First-principles data

We ran r2SCAN+rVV10//rev-vdW-DF2 on NO* on N(CH3)2-precovered Mo(110), 4.5 N(CH3)2 nm⁻² (slab cell with a surface area of 1.12 nm²) (remark: the same calculation in rev-vdW-DF2 missed its lab check on clean surfaces; the layer rearranges into a higher form than its reference, and a lower one may exist) and found that its adsorption energy E_ads (negative = bound) is -3.69 eV and its adsorption energy difference from the bare surface (positive if weaker) is 0.27 eV.
When the reaction Al(CH2CHCH2)(CH3)* → Al(CH3)* + CH2CHCH2* on Al-terminated Ni2Al3(10-11) is calculated with RPBE//rev-vdW-DF2 (remark: this method puts whole depositions too far uphill), the reaction energy for separately adsorbed reactants and products is -0.80 eV.
We ran r2SCAN on N on O's site next to Ti on In's site in bixbyite In2O3 in Ia-3 (in its lowest form at each charge) (remark: the supercell may bias an open shell's anisotropy; not checked against measurements) and found that its P_min (q = +3, EF at VBM), lowest principal value of the elastic dipole tensor Pij (P > 0 for expansion) is 1.3 eV, its intermediate principal component of the defect elastic dipole in charge state +3, Fermi energy at the valence-band maximum, positive for a defect that expands the host is 3.3 eV and its P_max(q = +3, EF = E_VBM), largest eigenvalue of the elastic dipole tensor (positive = expansion) is 7.2 eV.
When an Nb atom occupying an Mo site in amorphous Mo2C (mean of the per-site values) is calculated with r2SCAN (remark: not checked against measurements; a learned potential made the glass), the substitution energy with bulk Nb and bulk Mo as reference states is -0.48 eV.
When Si at the Ru(0001)/Ti(0001) coincidence interface (Γ = 1/1.01 atoms/nm², 16:13 interface supercell, twisted by 13.9°, Ti lattice strained 2.2% and 2.2%) is calculated with PBEsol (remark: the same calculation in r2SCAN missed its lab check; an idealized interface, with no sites tried inside the Ti; a lower structure may exist; the conductor would break within itself first), the change in Griffith work of interfacial separation per solute atom (Rice-Wang, negative if embrittling), solute on the ruthenium fracture surface is -0.59 eV.
When the aqueous cleavage of the Si-O bond of Si(C(CH3)3)(CH3)2-OSiH3 (a cluster model of a silylated oxide or low-k film) by HF (with 3 extra water molecules treated explicitly, 1 mol L⁻¹ etchant, direct pathway involving no adduct) is calculated with ωB97M-V/SMD//B3LYP-D4 (remark: this method missed its lab check), the gas-phase electronic energy component of the Gibbs free energy of activation at 25 °C is 87.3 kJ mol⁻¹, the continuum solvation component of the Gibbs free energy barrier at 25 °C is -29.1 kJ mol⁻¹, the zero-point energy contribution to the Gibbs free energy of activation at 25 °C is 3.5 kJ mol⁻¹, the finite-temperature enthalpy correction to the Gibbs free energy barrier (without ZPVE) at 25 °C is -3.0 kJ mol⁻¹ and the entropy term (-TΔS) of the free energy barrier at 25 °C is 59.7 kJ mol⁻¹.
We ran DD-PBE0 on HSE06 geometries on a pair made of substitutional Ta on the Sn site and substitutional Ga on the Sn site in cassiterite (SnO2) (charge +1, spin 1/2, about Cs symmetry, nucleus: Sn with 6 O at 2.06 to 2.07 Å, 4.66 Å from the atom with the most spin) and found that its atomic spin population (Voronoi partitioning) is 0.000 electrons.
We ran rev-vdW-DF2 on the reaction Al(N(CH3)2)(Cp)* → Al(Cp)* + N(CH3)2* on Al/Ru-terminated RuAl(110) (remark: this method missed its lab check; an adsorbate's ring lies on the surface, and has nearly left its metal; the saddle has no imaginary mode on a rigid slab; a much lower path may exist) and found that its forward activation barrier from the adsorbed reactant is 1.10 eV.
We ran HSE06 on wz-GaN with a cation-site Nd concentration of 33.3% (σ = 0, single SQS configuration, Ga32Nd16N48) (remark: this method missed its lab check; 4f levels left out) and found that its calculated energy band gap (counting any defect levels) is 2.55 eV.
We ran HSE06 ΔSCF on r2SCAN geometries on an O atom (of a hydroxyl; neighbours Zn at 2.07 Å (which has 4 O), In at 2.14 Å (5 O); H at 0.994 Å; 0.99 Å from the defect) at interstitial H (charge -1; as a hydroxyl; nearest metals Zn at 2.5 Å, In at 2.6 Å, In at 2.9 Å, In at 2.9 Å and In at 3.0 Å) in amorphous indium zinc oxide with an atomic In:Zn ratio of 5:1 (remark: a learned potential made the glass; it may ionize in a larger cell; metals trap two of the electrons, and in HSE06 such forms are almost never as stable as charge +1; without the cell's charged background, about 0.2 eV higher per unit of positive charge) and found that its O 1s core-level binding energy shift relative to the O average in the defect-free film is 0.80 eV.
When the band of the Mo-O stretch of O bonded to Mo (one mode per cell) at the reacting site after the step MoO2Cl2 → MoO2Cl* + Cl* on bare β-Ga2O3(010) (1.4 nm² cell) is calculated with PBEsol (remark: not checked against measurements; other bonds also changed, which the equation doesn't show; the product may have lower forms), the absolute IR intensity A per cell (E-field perpendicular to the surface) is 56 km/mol.
When N on Ge's site next to a vacancy of Ge in diamond-cubic Ge in Fd-3m (in its lowest form at each charge) is calculated with r2SCAN, the Ω_rel at q = 0 is -33.3 Å3, the min. slope of formation energy vs. (001) biaxial tensile strain across orientational variants of the defect, charge 0 is 169 meV/%, the (dE_f/dε_∥)_max over orientations, (001) biaxial strain, tension positive, q = 0 is 244 meV/%, the strain derivative of the defect formation energy for uniaxial stress along [110] (tensile strain positive), charge state 0, minimum over defect orientations is 9 meV/% and the strain derivative of the defect formation energy for uniaxial stress along [110] (tensile strain positive), charge state 0, maximum over defect orientations is 231 meV/%.
We ran ωB97X-D3(BJ) on the gas-phase protolysis GaF3 + CH3CH2OH → Ga(CH3CH2O)F2 + HF and found that its new Ga–O bond length in the first product is 1.75 angstrom, its BO_Mayer(Ga–O) of the new bond in product 1 is 1.17, its q_Ga (Hirshfeld, product 1) is 0.76 e, its H–F internuclear separation for the new bond in the second-listed product is 0.93 angstrom and its H–F Mayer bond order in the second product (new bond) is 0.97.
We ran harmonic transition-state theory on rev-vdW-DF2 on the dissociation of adsorbed SiH2CH2CHCH2 into adsorbed CH2CHCH2 and SiH2 on Ni/Si-terminated NiSi(010) (lattice parameters b < a < c) (remark: this method missed its lab check on barriers) and found that its log10(kf/s⁻¹) at 200 °C is 3.6, its log10(kf/s⁻¹) at 300 °C is 5.3, its log10(kf/s⁻¹) at 400 °C is 6.5 and its log10 of the reverse rate constant in s⁻¹ at 300 °C, per site at unit coverages is 4.6.
We ran CCSD(T)//ωB97X-D3(BJ) on the gas-phase ion-pair formation e⁻ + ReO2Cl3 → ReOCl3⁺ + O⁻ + e⁻ (remark: not checked against measurements; some of this molecule's thresholds have a large triples correction) and found that its reaction threshold energy from thermochemistry at 0 K is 12.12 eV.
When a 6L MoS2 stack with AbA BcB CaC BcB CaC BcB stacking (site order: bottom to top, uppercase = anion) is calculated with rev-vdW-DF2 with spin-orbit coupling (remark: not checked against measurements), the difference in mean electrostatic potential at the atomic sites (layer 2 minus layer 1, counted from the bottom) is -53.1 mV, the difference in mean electrostatic potential at the atomic sites (layer 3 minus layer 2, counted from the bottom) is -61.5 mV, the difference in mean electrostatic potential at the atomic sites (layer 4 minus layer 3, counted from the bottom) is 60.4 mV, the difference in mean electrostatic potential at the atomic sites (layer 5 minus layer 4, counted from the bottom) is -60.4 mV and the difference in mean electrostatic potential at the atomic sites (layer 6 minus layer 5, counted from the bottom) is 51.3 mV.